DFT results

## (010) TiRuO4 surface [Cmmm], film 13.2 angstroms in thickness
HSE06 hybrid DFT results
remark: doubtful: this k-mesh is coarse for a metal
workfunction: 6.3 eV

## Au3Cu, (111)-oriented film, ~9 Å thick, outermost Au replaced by Ni
optB86b-vdW results
remark: doubtful
density of states within about 0.2 eV of the Fermi energy: 1.172 states/eV per atom